DFT results

Task: estimate the DFT (PBEsol) result for GaAl3N2P2 (space group #156) (+1.5% biaxial strain in the (0001) plane) (remark: without LO-TO splitting).
Answer: highest-frequency Γ mode without LO–TO splitting 680 cm-1